1. BH3 adsorbed on Ru(0001), with a full layer of H in fcc hollows, coverage 0.99 per nm², intact: rev-vdW-DF2 (remark: a bond of the surface opens) minimum H-Ru distance between adsorbate H and surface Ru 1.74 Å